Ca3AuN (space group #221) was studied in HSE06, where its lowest optical phonon frequency at Γ (imaginary shown as negative) equals 71.42 cm⁻¹. Within HSE12s+SOC, Cs2PtS2 (space group #71) is found to have a calculated lowest direct bandgap of 2.682 eV, a hole effective mass m_h* harmonically averaged over directions of 1.101 mₑ, a Hill shear modulus of 17.11 GPa, a Young's modulus E in the Hill approximation of 44.17 GPa, a VRH Poisson's ratio of 0.291 and a v_L (polycrystal) of 3.114 km/s. β-KrF2 (space group P42/mnm) (at 1.5 GPa) was studied in DD-PBE0, where its calculated bandgap energy equals 6.81 eV. Within PET-OMAD-S (machine-learned potential), LaAgPt2Al2 (space group #66) is found to have a ΔE_f of -0.82 eV atom⁻¹.